Calculated properties

When atomic S adsorbed on bare monoclinic ZrO2(-111) (coverage 0.75 per nm²) is calculated with RPBE-D3//r2SCAN+rVV10 (remark: not checked against measurements), the E_slab+ads − E_slab − E_ads,free is -2.41 eV.
When CpH adsorbed on Mo/N-terminated β-Mo2N(001) is calculated with RPBE//rev-vdW-DF2 (remark: the same calculation in rev-vdW-DF2 missed its lab check), the chemisorption or physisorption energy (negative if bound) is -1.18 eV and the formation energy w.r.t. CH4(g) + H2(g) is 5.32 eV.